Calculated properties

A Zn atom (neighbours O at 1.94, 1.98 and 2.01 Å; H at 1.71 Å; nearest metal Zn at 3.01 Å; 1.71 Å from the defect) at an O vacancy holding two H (charge +2; as one H on metal and a hydroxyl; the missing O was bonded to 4 Zn; nearest metals Zn at 1.9 Å, Zn at 1.9 Å, Zn at 2.0 Å, Zn at 2.0 Å and Ga at 3.6 Å) in non-crystalline In–Ga–Zn oxide with [In]:[Ga]:[Zn] = 5:1:6 was studied in LAK on r2SCAN geometries (remark: such values missed their lab check; a learned potential made the glass), where its zinc-67 quadrupolar coupling C_Q equals -12.8 MHz and its electric field gradient asymmetry parameter equals 0.13. A Ga atom (with a share of the trapped electrons; neighbours O at 1.87, 1.91 and 1.98 Å; nearest metal Zn at 2.37 Å; 2.91 Å from the defect) at interstitial H (charge -1; as a hydroxyl; nearest metals Zn at 2.3 Å, Zn at 2.4 Å, Zn at 2.4 Å, Zn at 2.7 Å and Ga at 2.9 Å) in a-Ga-Zn-O (cation ratio Ga:Zn = 1:2) was studied in LAK ΔSCF on r2SCAN geometries (remark: not checked against measurements; a learned potential made the glass; it may ionize in a larger cell; metals trap two of the electrons, and in HSE06 such forms are almost never as stable as charge +1; includes a lasting rearrangement of the glass; without the cell's charged background, about 0.2 eV higher per unit of positive charge), where its Ga 2p core-level shift (CLS) from the mean Ga binding energy in the pristine film equals -0.92 eV. a 6-layer WSe$_2$ film with layer sequence AbA BcB AbA BcB CaC BcB (anion sites in capitals, lettered from the bottom) (stacking written from the bottom layer up, anion sites capitalized) was studied in r2SCAN+rVV10 (remark: not checked against measurements), where its layer-projected weight of the conduction band minimum (CBM) on layer 5 from the bottom equals 8 % and its layer-projected weight of the conduction band minimum (CBM) on layer 6 from the bottom equals 2 %. An O atom (bonded to 3 In and 1 Zn; 3.48 Å from the defect) at interstitial H (charge -1; as a hydroxyl; nearest metals Ga at 2.4 Å, In at 2.6 Å, In at 2.7 Å, In at 2.7 Å and In at 3.2 Å) in non-crystalline In–Ga–Zn oxide with [In]:[Ga]:[Zn] = 10:1:1 was studied in r2SCAN (remark: not checked against measurements; a learned potential made the glass; metals trap two of the electrons, and in HSE06 such forms are almost never as stable as charge +1; includes a lasting rearrangement of the glass; without the cell's charged background, about 0.2 eV higher per unit of positive charge; with the core hole its sign may differ), where its initial-state O 1s binding energy relative to the average for oxygen in the defect-free film equals 0.35 eV and its initial-state oxygen 1s core-electron binding energy minus that of the same atom without the defect equals 0.15 eV. thermal atomic layer deposition of nickel on Ni(111) from bis(cyclopentadienyl)nickel and then NH$_3$ (doses: 10 Pa for 2 s then 100 Pa for 10 s, with 5 s purges) was studied in a mean-field microkinetic model on r2SCAN+rVV10//rev-vdW-DF2 (worse than guessing on published processes) (remark: this model missed its lab check; the model has no sink for the precursor's carbon, so any that stays limits growth; saturation is unsure, as dense layers rebuild the surface; no growth of Ni, with solid C favoured; that may be false, as this functional puts deposition too far uphill), where its net Ni GPC at 200 °C equals 0.00 atoms/nm² and its net Ni GPC at 300 °C equals 0.00 atoms/nm². Within r2SCAN, an O atom (bonded to 4 In and 1 Zn; to 3 In and 1 Zn without the defect; 2.96 Å from the defect) at an O vacancy holding one H (charge -1; as H on metal; the missing O was bonded to 3 In; nearest metals In at 2.1 Å, In at 2.2 Å, In at 2.3 Å, Zn at 3.1 Å and Zn at 3.2 Å) in amorphous In-Zn oxide (In:Zn = 1:1) (remark: not checked against measurements; a learned potential made the glass; it may ionize in a larger cell; metals trap two of the electrons, and in HSE06 such forms are almost never as stable as charge +1; without the cell's charged background, about 0.2 eV higher per unit of positive charge; with the core hole its sign may differ) is found to have an initial-state O 1s binding energy relative to the average for oxygen in the defect-free film of 0.15 eV and an initial-state oxygen 1s core-electron binding energy minus that of the same atom without the defect of -0.14 eV. The etch step (*N)3Si(NH2) + HF(g) + HF(g) → (*N)2SiF(NH2) + *NH + HF(g) (HF breaking the Si-N back bond, with a second HF as the proton's relay) on amorphous Si3N4 with 4.3 NH2 and 4.3 NH per nm² (initial d(Si–N) = 1.73, 1.73, 1.79, 1.79 Å at one Si site, 1.16 nm² supercell) was studied in transition-state theory on RPBE//r2SCAN+rVV10 (remark: r2SCAN+rVV10 missed its lab check on barriers; a higher saddle may lie on the way; its edge-sharing tetrahedra may be unusually reactive; one patch of a glass that a learned potential made; one site of one small amorphous model; the saddle may be that of another motion; the surface is metastable, as it has a lower form; this method's largest rise lies between other states), where its log10 of the rate coefficient in s⁻¹ for crossing the activation barrier from the adsorbed state, 25 °C equals 0.3. A germanium-for-silicon substitution next to a hafnium-for-silicon substitution in quartz (SiO$_2$) (No. 154) (charge -1, spin 1/2, about C1 symmetry, nucleus: O with 1 Si at 1.61 Å, 1 Ge at 1.96 Å and 1 Hf at 2.55 Å, 1.96 Å from the atom with the most spin) was studied in HSE06 (remark: a lower, rearranged state exists), where its ¹⁷O HFC principal value A$_{ii}$ (lowest in magnitude) equals -107 MHz, its principal component of A(¹⁷O) with the second-largest magnitude equals -108 MHz, its principal component of A(¹⁷O) with the largest absolute value equals -180 MHz and its core spin-polarisation contribution to A$_{iso}$(¹⁷O) equals 18.5 MHz. Within r2SCAN+rVV10//rev-vdW-DF2, the reaction Rh(cod)(Cp)* → Rh(cod)* + (Cp)* on Rh(211) precovered with 7.3 CO per nm² (1.78 nm² cell, cod: 1,5-cyclooctadiene) (remark: the same calculation in rev-vdW-DF2 missed its lab check on clean surfaces' barriers; the slab's lower magnetic state isn't used) is found to have an E$_{TS}$ − E(gas-phase reactant) of -2.51 eV and a transition-state destabilization relative to the clean surface, both energies referenced to the gas (positive = less stable) of 0.94 eV. An O atom (neighbours Zn at 2.11 Å (which has 5 O), In at 2.11 Å (5 O), Zn at 2.12 Å (5 O), In at 2.21 Å (6 O)) in non-crystalline In–Ga–Zn oxide with [In]:[Ga]:[Zn] = 5:1:3 (pristine structure from quench run 5, 1 eV line broadening, absolute energy scale set by the measured peak of ZnO) was studied in r2SCAN with half a core hole (remark: not checked against measurements; a learned potential made the glass), where its O K-edge XANES peak height (absolute cross section, peak 1 of 3) equals 0.96 Mb, its oxygen K-edge photoabsorption cross section at peak 2 of 3 equals 0.90 Mb and its O K-edge absorption cross section at the 3rd of 3 peaks equals 0.44 Mb. initially bare Si$_{0.5}$Ge$_{0.5}$(100)-p(2×2) with buckled dimers after adsorption of 6.5 HF per nm² (periodic surface cell, 1.23 nm² in area) was studied in r2SCAN+rVV10 (remark: a rebuilt layer, which a real surface needn't reach; one random arrangement of the alloy), where its back-bond scission count per cell equals 7. a t-ZrO$_2$ (101) slab in vacuum (P42/nmc, 6 cation layers) (indexed on a 3.6 × 3.6 × 5.2 Å cell, 2 H$_2$O adsorbed on each face, 2 Gd substituting for Zr and 1 O vacancy per 45 Å² cell, dopants in the central layers) was studied in r2SCAN+rVV10 (remark: not checked against measurements), where its dissolution energy of bixbyite Gd$_2$O$_3$ with displaced host cations forming monoclinic ZrO$_2$ equals -0.074 eV per Gd. Within PBEsol on HSE06 geometries, Cr on Hf's site in HfZrO4 (Pc) (polar orthorhombic phase, Hf and Zr in alternate (001) planes, charge -2, spin 2, about C1 symmetry, nucleus: O with 2 Zr at 1.95 to 2.05 Å and 1 Cr at 2.28 Å, 2.28 Å from the atom with the most spin) is found to have an isotropic part of the ¹⁷O hyperfine tensor of -11.0 MHz, a ¹⁷O dipolar hyperfine coupling T (A∥ = a$_{iso}$ + 2T) of -1.08 MHz, a quadrupolar coupling constant χ of oxygen-17 of 0.92 MHz and a Voronoi spin population of the atom of 0.057 electrons. a capacitor at V = 0 (film: wurtzite Ga$_{0.67}$Sc$_{0.33}$N (0001), both electrodes: TaC (111) with C termination) (ferroelectric: 8 cation layers, single domain, ordering: zigzag minority-cation chains, electrodes: rock-salt TaC strained to the ferroelectric, interfaces: abrupt) was studied in RPBE on r2SCAN+rVV10 geometries (remark: not checked against measurements), where its out-of-plane electric field in the film (negative when opposite to the polarization) equals 1.6 MV/cm. an additional N atom in a-Ta$_4$N (averaged over cells, 50% occupancy of the most stable site in equilibrium with ideal N$_2$ gas) was studied in r2SCAN (remark: not checked against measurements; a learned potential made the glass), where its log₁₀ P (gas pressure P in bar) at 25 °C equals -87.1, its log₁₀ P (gas pressure P in bar) at 100 °C equals -67.8 and its log₁₀ P (gas pressure P in bar) at 400 °C equals -33.6. Within binary-encounter-Bethe (BEB) theory on G0W0 levels//ωB97X-D3(BJ), gaseous SiF(OH)3 (name: fluorotrihydroxysilane) (remark: not checked against measurements) is found to have a rate coefficient for ionization by electron impact (Maxwell–Boltzmann distribution, k_BT_e = 2 eV) of 5.2e-17 m³/s, a rate coefficient for ionization by electron impact (Maxwell–Boltzmann distribution, k_BT_e = 3 eV) of 7e-16 m³/s, a rate coefficient for ionization by electron impact (Maxwell–Boltzmann distribution, k_BT_e = 5 eV) of 6.7e-15 m³/s and a rate coefficient for ionization by electron impact (Maxwell–Boltzmann distribution, k_BT_e = 10 eV) of 4.6e-14 m³/s.